When Ti2Mo2S3Se5 (P3m1) is calculated with GGA-PBEsol (remark: doubtful: it includes the strain energy of another functional's geometry), the ΔEf is -0.92 eV/atom.

We ran PET-OMat-S (machine-learned potential) on ScHf2V (Pmm2) and found that its ΔEf is 0.22 eV/atom.

We ran DFT-LDA on VPt3SSe7 (P3m1) and found that its ΔEf is -0.44 eV/atom.

When TiPt3SSe7 (P3m1) is calculated with PET-OMat-S (machine-learned potential) (remark: doubtful: it includes the strain energy of another functional's geometry), the ΔEf is -0.56 eV/atom.

When Ti3MoSe8 (P-6m2) is calculated with rVV10, the ΔEf is -0.85 eV/atom.

When MgInAlO4 (Imma) is calculated with GGA-PBE, the ΔEf is -2.37 eV/atom.

When cubic PbHfO3 (started as Pm-3m) is calculated with rSCAN (remark: doubtful: it includes the strain energy of another functional's geometry), the ΔEf is -2.86 eV/atom.

We ran SCAN on GeSb2Se2Te2 (R3m) (remark: doubtful: it includes the strain energy of another functional's geometry) and found that its ΔEf is -0.13 eV/atom.

When HfSiC2 (P63mc) is calculated with GGA-PBE (remark: doubtful: it includes the strain energy of another functional's geometry), the ΔEf is -0.05 eV/atom.

Experimentally, BeCl2 (phase not stated) has a formation enthalpy of -468.6 kJ/mol, or -1.619 eV/atom (298 K). We ran PET-OMAD-S+D3(BJ) (machine-learned potential) on BeCl2 (Fm-3m) and found that its ΔEf is -0.52 eV/atom.

When BaCrO3 (P-3m1) is calculated with PBE+U, the ΔEf is -2.57 eV/atom.

When Ca2Ni6P5 (I4/mmm) is calculated with GGA-PBE, the ΔEf is -0.78 eV/atom.

When LaScAl2O6 (R32) is calculated with AM05 (remark: doubtful: it includes the strain energy of another functional's geometry), the ΔEf is -3.26 eV/atom.

When SrHfS3 (P3m1) is calculated with GGA-PBEsol, the ΔEf is -1.65 eV/atom.

When In4Al2N3P3 (Cm) is calculated with SevenNet-l3i5 (machine-learned potential), the ΔEf is -0.19 eV/atom.

When GePb2C3 (C2/m) is calculated with GGA-PBEsol, the ΔEf is 1.00 eV/atom.

When ScAl3N4 (Pm) is calculated with DFT-LDA (remark: doubtful: it includes the strain energy of another functional's geometry), the ΔEf is -1.70 eV/atom.

When HfZrGe2O8 (P2) is calculated with MACE-MPA-0 (machine-learned potential), the ΔEf is -2.61 eV/atom.

When AgAu2Sb2 (I4/mmm) is calculated with r²SCAN+SOC (remark: doubtful: it includes the strain energy of another functional's geometry), the ΔEf is 0.23 eV/atom.

When HfMoN2 (P-3m1) is calculated with PET-MAD-S 1.6 (machine-learned potential), the ΔEf is -1.00 eV/atom.

When Na5InSe2S2 (P21) is calculated with DFT-LDA (remark: doubtful: it includes the strain energy of another functional's geometry), the ΔEf is -1.04 eV/atom.

We ran rev-vdW-DF2 on WRe3O12 (Pmm2) and found that its ΔEf is -1.70 eV/atom.

When Co2NI (P3m1) is calculated with PET-OMat-S (machine-learned potential), the ΔEf is 0.35 eV/atom.

When ordered Hg0.2Zn0.8S (R3m) is calculated with GGA-PBEsol, the ΔEf is -0.66 eV/atom.

When ordered ZnS0.6Se0.4 (R3m) is calculated with rSCAN (remark: doubtful: it includes the strain energy of another functional's geometry), the ΔEf is -0.91 eV/atom.

We ran DFT-LDA on CsAgH2 (R-3m) (remark: doubtful: it includes the strain energy of another functional's geometry) and found that its ΔEf is 0.17 eV/atom.

When Ga4TeSe2S (Cm) is calculated with revPBE, the ΔEf is -0.46 eV/atom.

We ran DFT-LDA on In7BP6As2 (Pm) and found that its ΔEf is -0.11 eV/atom.

When CoPd2Si6 (Immm) is calculated with PET-OMat-S (machine-learned potential), the ΔEf is -0.30 eV/atom.

When ScLuAl2O6 (I-42m) is calculated with r²SCAN, the ΔEf is -3.51 eV/atom.

When HfMoO5 (Cm) (Cm order with 71% unlike pairs) is calculated with WC (remark: doubtful: it includes the strain energy of another functional's geometry), the ΔEf is -2.62 eV/atom.

When CuAu-ordered Ga2SbAs (P-4m2) is calculated with DFT-LDA, the ΔEf is -0.20 eV/atom.